Computed values

Crystal  Case  Theory  Remark  Result
elementary step *AlH$_{2}$(N(CH$_{3}$)$_{2}$) → *AlH$_{2}$ + *N(CH$_{3}$)$_{2}$ on the Al termination of Ni$_{2}$Al$_{3}$(10$\bar{1}$1)  -  RPBE//rev-vdW-DF2  this method puts whole depositions too far uphill  reaction energy (each species adsorbed separately) 0.02 eV
CH$_{2}$CHCH* → CHCHCH* + H*, Al/Cu-terminated θ-CuAl$_{2}$(101)  -  rev-vdW-DF2  not checked against measurements; the surface itself rearranges  reaction energy (each species adsorbed separately) 0.28 eV
compacted SiO$_{2}$ glass  reaction Si-O + HCl → Si-Cl + H-O of one molecule with one Si-O bond, at one 1.62 Å bond picked as typical, with the attacked Si bonded to 4 O, and the leaving O to 2 Si at an angle of 139° to the bond  rev-vdW-DF2 on r²SCAN+rVV10 geometries  the same calculation in r2SCAN+rVV10 missed its lab check on reaction energies; the glass is a bond-switching model; the attacked bond doesn't fully break  reaction energy (from the free gas and the empty glass, negative if favourable) 1.90 eV
reaction AlCpCl2* → AlCl2* + (Cp)* on Al/Cu-terminated η2-CuAl(001) (axes b < c < a)  -  RPBE//rev-vdW-DF2  this method puts whole depositions too far uphill  reaction energy (each species adsorbed separately) 0.18 eV
the reaction Ni(acac)* + H* → Ni* + Hacac* on Al-terminated NiAl(100)  Hacac: acetylacetone (enol), acac: acetylacetonate  RPBE//rev-vdW-DF2  this method puts whole depositions too far uphill  reaction energy (each species adsorbed separately) 0.30 eV
surface reaction C$_{2}$H$_{5}$* + O* ⟶ CH$_{3}$CH* + OH* on the Ir(100) slab  -  r²SCAN+rVV10//rev-vdW-DF2  not checked against measurements  reaction energy (each species adsorbed separately) -0.62 eV
the reaction Hf(N(CH3)2)2(NH2)(Cp)* → Hf(N(CH3)2)2(Cp)* + NH2* on Hf/N-terminated HfN(100)  -  RPBE//rev-vdW-DF2  this method puts whole depositions too far uphill  reaction energy (each species adsorbed separately) 0.12 eV
elementary step CHCOH* + * → CHCO* + H* on Rh(100)  -  rev-vdW-DF2  not checked against measurements  reaction energy (each species adsorbed separately) 0.13 eV
the reaction CH2CO* → CH2C* + O* on Ni/Si-terminated NiSi(010) (axes b < a < c)  -  RPBE//rev-vdW-DF2  not checked against measurements  reaction energy (each species adsorbed separately) -0.81 eV